{"compound": "P6_3/mmc vanadium phosphide (10-10)/F-43m cadmium selenide (110) interface, fit 2", "method": "r2SCAN+rVV10", "remark": "this method failed a lab check: work of separation", "work of separation [J/m²]": 0.974}
{"compound": "P4_2/mnm magnesium fluoride (110)/P2_1/c BaO2H2(001) interface", "method": "r2SCAN+rVV10", "work of separation [J/m²]": 1.05, "shortest distance across [Å]": 1.82}